First-principles data

When the reaction Ru(PhEt)(chd)* → Ru(cyclo[C(CH2CH2)CHCHCHCHCH])(chd)* + H* on Ru(10-15) (PhEt: ethylbenzene, chd: 1,3-cyclohexadiene) is calculated with r²SCAN+rVV10//rev-vdW-DF2 (remark: this method puts whole depositions too far uphill; a bond is so stretched that an adsorbate may be little more than its pieces), the reaction energy with each species adsorbed separately is 0.00 eV.
When the reaction CH3NC* → CH3N* + C* on Mo(321) is calculated with RPBE//rev-vdW-DF2 (remark: not checked against measurements), the reaction energy with each species adsorbed separately is -0.60 eV.